FrYSe2 (space group R-3m) was studied in PET-MAD-S 1.6+D3(BJ) (machine-learned potential), where its ΔEf equals -1.96 eV per atom.
BaPtH2 (space group R-3m) was studied in PET-MAD-S 1.6 (machine-learned potential), where its ΔEf equals -0.68 eV per atom.
Within PET-OMat-S (machine-learned potential), Ta3Si2 (space group P4/mbm) is found to have a ΔEf of -0.58 eV per atom.
Within vdW-DF2, Sc3Y2GaN6 (space group P-6m2) (remark: doubtful: it includes the strain energy of another functional's geometry) is found to have a ΔEf of -1.69 eV per atom.
Within optB88-vdW, Y6Al2N (space group Fm-3m) is found to have a ΔEf of -0.65 eV per atom.
Within TM, Ba2CuZnAl2 (space group P-6m2) (remark: doubtful: it includes the strain energy of another functional's geometry) is found to have a ΔEf of 0.01 eV per atom.
Within DFT (r2SCAN), HfTi4Mn (space group C2/m) is found to have a ΔEf of -0.03 eV per atom.
Ti2V2C3N (space group Cmmm) was studied in PET-MAD-S 1.6 (machine-learned potential), where its ΔEf equals -1.00 eV per atom.
AuGeSeS2 (space group C2/m) was studied in rVV10, where its ΔEf equals -0.18 eV per atom.
Ge3SbGaTe6 (space group R3m) was studied in rVV10, where its ΔEf equals -0.12 eV per atom.
ordered Hg0.25Zn0.75Se (space group P3m1) was studied in r2SCAN+SOC (remark: doubtful: it includes the strain energy of another functional's geometry), where its ΔEf equals -0.68 eV per atom.
NbMo3S2Se6 (space group P3m1) was studied in rVV10, where its ΔEf equals -0.72 eV per atom.